Computed values

At the r2SCAN level, interstitial Au in α-Al2O3 (R-3c) (remark: the guest may have taken a host atom's site) shows a Bader charge on Au for defect charge state q = +5 of 1.72 e, a Bader charge on Au for defect charge state q = +4 of 1.48 e, a Bader charge on Au for defect charge state q = +3 of 1.23 e, a Bader charge on Au for defect charge state q = +2 of 0.89 e and a Bader charge on Au for defect charge state q = +1 of 0.45 e.
According to r2SCAN, Au on Si's site in diamond cubic Si (Fd-3m) (remark: may be far off, from a poor partition) has a Bader charge on Au for defect charge state q = +1 of -1.18 e, a Bader charge on Au for defect charge state q = 0 of -1.30 e and a Bader charge on Au for defect charge state q = -1 of -1.47 e.
According to r2SCAN, an interstitial Au atom (Au$_\text{i}$) in monoclinic zirconium oxide (remark: this charge state isn't settled) has a Bader charge on Au for defect charge state q = -2 of -0.59 e and a Bader charge on Au for defect charge state q = -3 of -0.89 e.